DFT results

pristine hexagonal La<sub>2</sub>O<sub>3</sub>(0001), surface O atom (bonded to 3 La, and to Mo of the adsorbate; 0.1 Å below the adsorbate-free surface's top heavy atom) beside the adsorbed product of the step MoO2Cl2 → MoO2Cl* + Cl*, at a coverage of 0.83/nm² by r2SCAN on r2SCAN+rVV10 geometries (remark: the product may have lower forms) -> Bader charge of O (ground state) -1.33 e
alpha-quartz SiO2 (P3221), B on Si's site next to Hf on Si's site, charge -1, atom: O with 1 B at 1.46 Å and 1 Hf at 1.89 Å, 1.5 Å from the defect by r2SCAN -> Bader charge of O (ground state) -1.38 e, change in the Bader charge of O (from the perfect crystal) 0.24 e